DFT results

Compound  Symmetry  Case  Theory  Mean distance from Be to 4 C neighbours (for the defect's Be) [Å]
4H-SiC  P63mc  Be on Si's site, 4H polytype, charge -2, C3v symmetry  HSE06 at r2SCAN's lattice  1.903